| Crystal | Space group | Case | Method | Remark | Result |
|---|---|---|---|---|---|
| Ta₂VC₃ | No. 71 | - | SCAN | - | electronic DOS in a window of about ±0.2 eV centered on the Fermi energy 0.397 states/eV per atom |
| In2NP | P3m1 | - | LDA | - | electronic DOS in a window of about ±0.2 eV centered on the Fermi energy 0.127 states/eV per atom |
| Na₂Ga₂SSe₃ | No. 156 | - | LDA | - | electronic DOS in a window of about ±0.2 eV centered on the Fermi energy 0.959 states/eV per atom |
| AuBiAsF | No. 156 | - | PBE+D3(BJ) | doubtful: the cell's symmetry or starting geometry may have kept it from a lower structure | electronic DOS in a window of about ±0.2 eV centered on the Fermi energy 0.536 states/eV per atom; average band velocity magnitude at EF 5.256 10⁵ m/s |
| TaWSe₂Te₂ | No. 156 | - | rev-vdW-DF2 | - | electronic DOS in a window of about ±0.2 eV centered on the Fermi energy 0.524 states/eV per atom |
| Nb₃Ag | No. 10 | - | r²SCAN | - | electronic DOS in a window of about ±0.2 eV centered on the Fermi energy 0.751 states/eV per atom; average band velocity magnitude at EF 4.226 10⁵ m/s |
| PbCdSeTe | Amm2 | at 8 GPa | r²SCAN | - | electronic DOS in a window of about ±0.2 eV centered on the Fermi energy 0.105 states/eV per atom |
| Pb₂ZrNbO₆ | No. 123 | - | LDA | - | electronic DOS in a window of about ±0.2 eV centered on the Fermi energy 0.358 states/eV per atom |
| KLaCr₂O₆ | No. 123 | pressure: 4 GPa | PBEsol | - | electronic DOS in a window of about ±0.2 eV centered on the Fermi energy 0.515 states/eV per atom; spin polarization around the Fermi energy 98.14 %; largest local magnetic moment (spin contribution) 1.891 μB |
| Cd3SnTe4 | P4/mmm | - | r²SCAN | - | electronic DOS in a window of about ±0.2 eV centered on the Fermi energy 0.220 states/eV per atom |
| TaS₂ | - | freestanding sheet, in-plane εxx = εyy = -1.5% | PBE | - | electronic DOS in a window of about ±0.2 eV centered on the Fermi energy 0.720 states/eV per atom; strain energy Es 7.253 meV/atom; average in-plane stress (tensile positive) -2.566 N/m |
| ZrTiSi4 | F222 | at 2.5 GPa | PBE | - | electronic DOS in a window of about ±0.2 eV centered on the Fermi energy 0.358 states/eV per atom |